InGaZnO4 in a low-density amorphous state at 5.24 g/cm³, O atom (bonded to 1 In, 1 Ga and 1 Zn; to 2 In, 1 Ga and 1 Zn without the defect; 2.94 Å from the defect) at an O vacancy (charge +2; the missing O was bonded to 2 In and 2 Zn; nearest metals In at 2.0 Å, Zn at 2.2 Å, Zn at 2.3 Å, Ga at 3.4 Å and Ga at 3.8 Å)
functional: LAK on r²SCAN geometries
remark: such values missed their lab check; a learned potential made the glass; includes a lasting rearrangement of the glass; the sign means little, as η is near 1
quadrupole coupling C_Q of ¹⁷O: -2.21 MHz

a-InGaO (In:Ga = 3:1), O atom (bonded to 4 In; 3.20 Å from the defect) at interstitial H (charge -1; as H on metal; nearest metals In at 1.8 Å, In at 1.9 Å, Ga at 2.8 Å, Ga at 3.2 Å and In at 3.5 Å)
functional: HSE06 on r²SCAN geometries
remark: such values missed their lab check; a learned potential made the glass; usually not the lowest form at this charge
quadrupole coupling C_Q of ¹⁷O: 3.52 MHz

a-In–Ga–Zn–O with cation ratio In:Ga:Zn = 1:1:4, O atom (bonded to 1 In, 1 Ga and 1 Zn at 1.83 to 2.06 Å), defect-free, quenched sample 3
functional: LAK on r²SCAN geometries
remark: such values missed their lab check; a learned potential made the glass
quadrupole coupling C_Q of ¹⁷O: -3.98 MHz

amorphous In-Ga-Zn oxide (In:Ga:Zn = 4:2:3), O atom (bonded to 1 In and 2 Ga; 3.93 Å from the defect) at an O vacancy holding two H (charge 0; as two H on metals; the missing O was bonded to 3 In; nearest metals In at 1.9 Å, In at 2.2 Å, In at 2.3 Å, Zn at 2.9 Å and Zn at 3.2 Å)
functional: LAK on r²SCAN geometries
remark: such values missed their lab check; a learned potential made the glass
quadrupole coupling C_Q of ¹⁷O: 4.98 MHz

a-InZnO (In:Zn = 2:1), O atom (bonded to 2 In and 1 Zn; 2.86 Å from the defect) at an O vacancy holding one H (charge +1; as H on metal; the missing O was bonded to 3 In and 1 Zn; nearest metals Zn at 1.8 Å, In at 2.1 Å, In at 2.3 Å, In at 2.6 Å and In at 3.4 Å)
functional: HSE06 on r²SCAN geometries
remark: such values missed their lab check; a learned potential made the glass
quadrupole coupling C_Q of ¹⁷O: 5.61 MHz